Simulation summary

| formula | case | theory | remark | result |
|---|---|---|---|---|
| zincblende boron monoarsenide | H interstitial defect (Hᵢ), charge-state-specific ground-state geometry | DFT-HSE06 | not checked against measurements | charge-state transition level (−/0) referenced to the VBM 0.96 eV; pressure dependence of the (0/-1) level above EV, d(ET − EV)/dP -14 meV/GPa; pressure coefficient of EC − ε(0/-1) 8 meV/GPa |
| amorphous oxide of Ga and Zn in the atomic ratio 1:2 | O atom (bonded to 1 Ga and 2 Zn; 3.90 Å from the defect) at an O vacancy (charge 0; the missing O was bonded to 2 Ga and 1 Zn; nearest metals Ga at 1.6 Å, Ga at 1.6 Å, Zn at 2.9 Å, Zn at 3.4 Å and Zn at 3.4 Å) | DFT-r2SCAN | such values missed their lab check; a learned potential made the glass; includes a lasting rearrangement of the glass | ¹⁷O quadrupolar coupling constant C_Q 4.98 MHz; quadrupole asymmetry parameter η 0.05 |